| compound | case | functional | mean bond length ⟨Pb–Cl⟩ [angstrom] | mean Pb–O(water) bond distance [angstrom] | no. of H-bonds donated to outer H₂O | number of H-bonds accepted by the solute from the outer waters |
|---|---|---|---|---|---|---|
| aqueous [PbCl₂(H₂O)] complex | three-coordinate pyramidal, singlet | B3LYP-D4/C-PCM with 12 explicit outer waters | 2.710 | 2.433 | 2 | 4 |